Calculated properties

| Formula | Case | Functional | Remark | Result |
|---|---|---|---|---|
| In-Zn-O in the amorphous phase (In:Zn at. ratio 1:3) | In atom (bonded to 5 O; 3.64 Å from the defect) at an O vacancy holding one H (charge -1; as H on metal; the missing O was bonded to 1 In and 3 Zn; nearest metals In at 1.7 Å, Zn at 1.9 Å, Zn at 2.0 Å, Zn at 2.2 Å and Zn at 3.1 Å) | HSE06 on r2SCAN geometries | such values missed their lab check, which had only other elements; a learned potential made the glass; it may ionize in a larger cell; metals trap two of the electrons, and in HSE06 such forms are almost never as stable as charge +1 | ¹¹⁵In quadrupolar coupling constant C_Q 328 MHz |
| amorphous oxide with a metal composition of In:Ga:Zn = 4:1:1 | In atom (bonded to 5 O; 2.91 Å from the defect) at an O vacancy holding two H (charge 0; as two H on metals; the missing O was bonded to 3 In; nearest metals In at 2.1 Å, In at 2.2 Å, In at 2.2 Å, In at 3.0 Å and In at 3.4 Å) | HSE06 on r2SCAN geometries | such values missed their lab check, which had only other elements; a learned potential made the glass; the sign means little, as η is near 1 | ¹¹⁵In quadrupolar coupling constant C_Q 174 MHz |
| amorphous oxide with a metal composition of In:Ga:Zn = 2:1:2 | In atom (bonded to 5 O; 2.57 Å from the defect) at an O vacancy holding two H (charge +2; as one H on metal and a hydroxyl; the missing O was bonded to 3 In and 1 Zn; nearest metals Zn at 1.9 Å, In at 2.1 Å, In at 2.2 Å, Ga at 3.7 Å and In at 3.8 Å) | HSE06 on r2SCAN geometries | such values missed their lab check, which had only other elements; a learned potential made the glass | ¹¹⁵In quadrupolar coupling constant C_Q -205 MHz |
| amorphous oxide with a metal composition of In:Ga:Zn = 10:1:1 | In atom (bonded to 5 O; to 6 O without the defect; 2.32 Å from the defect) at an O vacancy with one H 2.6 Å away (charge -1; as H on metal; the missing O was bonded to 3 In; the metals nearest to the vacant site are In at 1.9 Å, In at 2.2 Å, In at 2.3 Å, In at 2.9 Å and Zn at 3.2 Å) | HSE06 on r2SCAN geometries | such values missed their lab check, which had only other elements; a learned potential made the glass; it may ionize in a larger cell; metals trap two of the electrons, and in HSE06 such forms are almost never as stable as charge +1 | ¹¹⁵In quadrupolar coupling constant C_Q -221 MHz |
| In-Zn-O in the amorphous phase (In:Zn at. ratio 1:1) | In atom (neighbours O at 2.11, 2.12, 2.15 and 2.15 Å; H at 1.88 Å; nearest metal In at 3.19 Å; 1.88 Å from the defect) at interstitial H (charge -1; as H on metal; nearest metals In at 1.9 Å, In at 2.0 Å, In at 2.6 Å, In at 3.2 Å and In at 3.5 Å) | r²SCAN | such values missed their lab check, which had only other elements; a learned potential made the glass; usually not the lowest form at this charge | ¹¹⁵In quadrupolar coupling constant C_Q 185 MHz; ηQ 0.13 |
| amorphous In2O3 | In atom (bonded to 5 O; 3.09 Å from the defect) at interstitial H (charge -1; as H on metal; nearest metals In at 1.8 Å, In at 2.0 Å, In at 3.1 Å, In at 3.2 Å and In at 3.2 Å) | r²SCAN | such values missed their lab check, which had only other elements; a learned potential made the glass; usually not the lowest form at this charge | ¹¹⁵In quadrupolar coupling constant C_Q -204 MHz; ηQ 0.40 |
| amorphous oxide with a metal composition of In:Ga:Zn = 1:4:1 | In atom (bonded to 5 O at 2.08 to 2.29 Å), quenched structure 5, no defects | HSE06 on r2SCAN geometries | such values missed their lab check, which had only other elements; a learned potential made the glass | ¹¹⁵In quadrupolar coupling constant C_Q -281 MHz |
| In-Zn-O in the amorphous phase (In:Zn at. ratio 2:1) | In atom (bonded to 5 O; 3.16 Å from the defect) at interstitial H (charge -1; as H on metal; nearest metals In at 1.8 Å, In at 1.8 Å, In at 3.2 Å, In at 3.5 Å and In at 3.6 Å) | LAK on r2SCAN geometries | such values missed their lab check, which had only other elements; a learned potential made the glass; usually not the lowest form at this charge; includes a lasting rearrangement of the glass | ¹¹⁵In quadrupolar coupling constant C_Q -211 MHz |
| In-Ga-O in the amorphous phase (In:Ga at. ratio 2:1) | In atom (bonded to 6 O; 2.38 Å from the defect) at interstitial H (charge -1; as a hydroxyl; nearest metals In at 2.1 Å, In at 2.4 Å, In at 2.4 Å, In at 2.7 Å and In at 2.8 Å) | r²SCAN | such values missed their lab check, which had only other elements; a learned potential made the glass; the structure isn't a minimum in HSE06; it may ionize in a larger cell; metals trap two of the electrons, and in HSE06 such forms are almost never as stable as charge +1; the sign means little, as η is near 1 | ¹¹⁵In quadrupolar coupling constant C_Q 155 MHz; ηQ 0.90 |
| In-Zn-O in the amorphous phase (In:Zn at. ratio 1:2) | In atom (with a share of the trapped electrons; neighbours O at 2.14, 2.22, 2.24 and 2.46 Å; nearest metal Zn at 2.69 Å; 2.37 Å from the defect) at an O vacancy (charge 0; the missing O was bonded to 1 In and 3 Zn; nearest metals Zn at 1.7 Å, In at 2.4 Å, Zn at 2.4 Å, Zn at 2.7 Å and Zn at 3.0 Å) | LAK on r2SCAN geometries | such values missed their lab check, which had only other elements; a learned potential made the glass | ¹¹⁵In quadrupolar coupling constant C_Q -332 MHz; ηQ 0.29 |
| amorphous oxide with a metal composition of In:Ga:Zn = 2:1:3 | In atom (bonded to 4 O; to 5 O without the defect; 3.06 Å from the defect) at an O vacancy holding two H (charge +2; as one H on metal and a hydroxyl; the missing O was bonded to 4 In; nearest metals In at 2.2 Å, In at 2.2 Å, In at 2.5 Å, Zn at 3.0 Å and In at 3.1 Å) | HSE06 on r2SCAN geometries | such values missed their lab check, which had only other elements; a learned potential made the glass; includes a lasting rearrangement of the glass | ¹¹⁵In quadrupolar coupling constant C_Q 366 MHz |
| amorphous In-Ga-Zn oxide (In:Ga:Zn = 3:1:1) | In atom (bonded to 5 O; 2.62 Å from the defect) at interstitial H (charge +1; as a hydroxyl; nearest metals In at 2.4 Å, Zn at 2.5 Å, Zn at 2.6 Å, In at 2.6 Å and In at 2.6 Å) | LAK on r2SCAN geometries | such values missed their lab check, which had only other elements; a learned potential made the glass | ¹¹⁵In quadrupolar coupling constant C_Q -273 MHz |
| amorphous oxide with a metal composition of In:Ga:Zn = 1:3:2 | In atom (bonded to 5 O; 3.37 Å from the defect) at an O vacancy (charge 0; the missing O was bonded to 1 In and 2 Zn; nearest metals Zn at 1.8 Å, In at 1.8 Å, Zn at 1.8 Å, In at 3.4 Å and In at 3.4 Å) | HSE06 on r2SCAN geometries | such values missed their lab check, which had only other elements; a learned potential made the glass | ¹¹⁵In quadrupolar coupling constant C_Q -235 MHz |
| amorphous In-Ga oxide (In:Ga = 1:5) | In atom (bonded to 5 O; to 6 O without the defect; 3.62 Å from the defect) at an O vacancy holding one H (charge -1; as H on metal; the missing O was bonded to 1 In and 2 Ga; nearest metals Ga at 1.3 Å, Ga at 2.0 Å, In at 2.2 Å, Ga at 3.5 Å and Ga at 3.6 Å) | r²SCAN | such values missed their lab check, which had only other elements; a learned potential made the glass; metals trap two of the electrons, and in HSE06 such forms are almost never as stable as charge +1 | ¹¹⁵In quadrupolar coupling constant C_Q -225 MHz; ηQ 0.81 |
| amorphous oxide with a metal composition of In:Ga:Zn = 5:1:3 | In atom (bonded to 5 O; 2.44 Å from the defect) at interstitial H (charge +1; as a hydroxyl; nearest metals Zn at 2.4 Å, Ga at 2.4 Å, In at 2.4 Å, In at 2.5 Å and Zn at 2.6 Å) | r²SCAN | such values missed their lab check, which had only other elements; a learned potential made the glass | ¹¹⁵In quadrupolar coupling constant C_Q -334 MHz; ηQ 0.31 |
| In-Zn-O in the amorphous phase (In:Zn at. ratio 5:1) | In atom (bonded to 6 O at 2.10 to 2.25 Å), quenched structure 4, no defects | r²SCAN | such values missed their lab check, which had only other elements; a learned potential made the glass | ¹¹⁵In quadrupolar coupling constant C_Q -139 MHz; ηQ 0.63 |
| amorphous In-Ga oxide (In:Ga = 3:1) | In atom (bonded to 5 O and 1 H; to 6 O without the defect; 2.21 Å from the defect) at an O vacancy holding one H (charge +1; as H on metal; the missing O was bonded to 4 In; nearest metals In at 2.2 Å, In at 2.4 Å, In at 2.6 Å, In at 2.7 Å and Ga at 2.9 Å) | LAK on r2SCAN geometries | such values missed their lab check, which had only other elements; a learned potential made the glass | ¹¹⁵In quadrupolar coupling constant C_Q -267 MHz |
| amorphous In-Ga-Zn oxide (In:Ga:Zn = 4:2:3) | In atom (with a share of the trapped electrons; neighbours O at 2.15, 2.16 and 2.20 Å; nearest metal In at 2.88 Å; 2.01 Å from the defect) at an O vacancy with one H 2.8 Å away (charge -1; as H on metal; the missing O was bonded to 3 In; the metals nearest to the vacant site are In at 1.9 Å, In at 2.0 Å, In at 2.5 Å, In at 3.1 Å and In at 3.2 Å) | LAK on r2SCAN geometries | such values missed their lab check, which had only other elements; a learned potential made the glass; metals trap two of the electrons, and in HSE06 such forms are almost never as stable as charge +1; the sign means little, as η is near 1 | ¹¹⁵In quadrupolar coupling constant C_Q -260 MHz; ηQ 0.83 |
| In-Ga-O in the amorphous phase (In:Ga at. ratio 1:1) | In atom (bonded to 4 O; 3.51 Å from the defect) at an O vacancy (charge 0; the missing O was bonded to 1 In and 2 Ga; nearest metals Ga at 1.5 Å, Ga at 1.7 Å, In at 2.3 Å, In at 3.5 Å and In at 3.6 Å) | HSE06 on r2SCAN geometries | such values missed their lab check, which had only other elements; a learned potential made the glass | ¹¹⁵In quadrupolar coupling constant C_Q 339 MHz |
| In-Ga-O in the amorphous phase (In:Ga at. ratio 1:2) | In atom (bonded to 5 O; 3.82 Å from the defect) at an O vacancy holding one H (charge +1; as H on metal; the missing O was bonded to 2 In and 1 Ga; nearest metals Ga at 1.7 Å, In at 2.1 Å, In at 2.3 Å, Ga at 3.4 Å and Ga at 3.5 Å) | r²SCAN | such values missed their lab check, which had only other elements; a learned potential made the glass | ¹¹⁵In quadrupolar coupling constant C_Q 150 MHz; ηQ 0.86 |
| amorphous InGaZnO4 (cooled at 3 K/ps) | In atom (bonded to 6 O; 3.88 Å from the defect) at an O vacancy holding two H (charge 0; as two H on metals; the missing O was bonded to 2 In and 2 Zn; nearest metals In at 2.0 Å, Zn at 2.0 Å, Zn at 2.2 Å, In at 2.7 Å and Ga at 3.3 Å) | LAK on r2SCAN geometries | such values missed their lab check, which had only other elements; a learned potential made the glass; the sign means little, as η is near 1 | ¹¹⁵In quadrupolar coupling constant C_Q 124 MHz |
| amorphous In-Ga-Zn oxide (In:Ga:Zn = 2:3:1) | In atom (with a share of the trapped electrons; neighbours O at 2.09, 2.24 and 2.26 Å; nearest metal Zn at 2.54 Å; 1.81 Å from the defect) at an O vacancy (charge 0; the missing O was bonded to 2 In, 1 Ga and 1 Zn; nearest metals Zn at 1.4 Å, In at 1.8 Å, In at 2.3 Å, Ga at 2.7 Å and Ga at 3.8 Å) | HSE06 on r2SCAN geometries | such values missed their lab check, which had only other elements; a learned potential made the glass | ¹¹⁵In quadrupolar coupling constant C_Q -444 MHz; ηQ 0.51 |
| amorphous In-Ga-Zn oxide (In:Ga:Zn = 3:2:1) | In atom (with a share of the trapped electrons; neighbours O at 2.15, 2.23, 2.23 and 2.33 Å; nearest metal Zn at 2.97 Å; 1.74 Å from the defect) at an O vacancy (charge 0; the missing O was bonded to 1 In, 1 Ga and 2 Zn; nearest metals In at 1.7 Å, Zn at 1.9 Å, Zn at 2.2 Å, Ga at 2.6 Å and In at 3.6 Å) | r²SCAN | such values missed their lab check, which had only other elements; a learned potential made the glass; includes a lasting rearrangement of the glass | ¹¹⁵In quadrupolar coupling constant C_Q -181 MHz; ηQ 0.20 |
| amorphous oxide with a metal composition of In:Ga:Zn = 5:1:6 | In atom (bonded to 5 O; 2.89 Å from the defect) at an O vacancy (charge 0; the missing O was bonded to 3 In and 1 Zn; nearest metals Zn at 1.6 Å, In at 2.1 Å, In at 2.3 Å, In at 2.8 Å and In at 2.9 Å) | LAK on r2SCAN geometries | such values missed their lab check, which had only other elements; a learned potential made the glass | ¹¹⁵In quadrupolar coupling constant C_Q -152 MHz |
| amorphous oxide with a metal composition of In:Ga:Zn = 1:2:1 | In atom (bonded to 6 O; 3.07 Å from the defect) at an O vacancy with one H 3.5 Å away (charge -1; as H on metal; the missing O was bonded to 1 In and 2 Ga; the metals nearest to the vacant site are In at 1.5 Å, Ga at 1.7 Å, In at 2.6 Å, Ga at 2.9 Å and Ga at 3.2 Å) | HSE06 on r2SCAN geometries | such values missed their lab check, which had only other elements; a learned potential made the glass; metals trap two of the electrons, and in HSE06 such forms are almost never as stable as charge +1 | ¹¹⁵In quadrupolar coupling constant C_Q 230 MHz |